Calculated properties

PBEsol run on β-Si3N4(0001) with 6.0 NH2/nm² and 6.0 NH/nm², band of the antisymmetric N-H stretch of NH2 bonded to Hf (the higher in wavenumber of 2 such; one mode per cell) at the reacting site after the step N-HfCl2(NH2)* + NH3 → N-HfCl(NH2)2* + HCl (earlier: HfCl4 binds at N-H and loses Cl as HCl, then NH3 replaces the grafted group's Cl with NH2, releasing HCl), A_cell = 1.5 nm² (remark: the product may have lower forms) finished: mean length of the stretching bonds = 1.023 Å
r²SCAN+rVV10 run on low-cristobalite SiO2(101) (single-silanol coverage: 4.9 nm⁻²), band of the Si-O stretch of OH bonded to Hf and Si (one mode per cell) at the reacting site after the step O-HfCl3* + tBuOH → O-HfCl2(OtBu)* + HCl (earlier: HfCl4 binds at O-H and loses Cl as HCl), A_cell = 1.6 nm² (remark: the product may have lower forms) finished: mean length of the stretching bonds = 1.671 Å, Cartesian force constant between the bond's two atoms (along the bond) = 19.2 eV/Å²
rev-vdW-DF2 run on H-saturated Si(100)-2×1 (two H per dimer, one on each Si), band of the Si-H stretch of SiH bonded to three Si (the higher in wavenumber of 2 such; one mode per cell) at the reacting site after the step Si-H* + Hf(NEt2)4 → Si-Hf(NEt2)3* + HNEt2, A_cell = 1.2 nm² (remark: the product may have lower forms) finished: mean length of the stretching bonds = 1.502 Å
rev-vdW-DF2 run on amorphous InGaZnO4 with 6.9 OH per nm², band of the C-C stretch of CH3 bonded to C (mixed with the rock of CH3 bonded to C; the 2nd highest in wavenumber of 3 such; one mode per cell) at the reacting site before the step O-H* + O-SiH2(NHtBu)* → (O)2SiH2* + tBuNH2 (earlier: SiH2(NHtBu)2 binds at O-H and loses NHtBu as tBuNH2), 1.2 nm² cell (remark: one small patch, and a learned potential made the glass) finished: mean length of the stretching bonds = 1.537 Å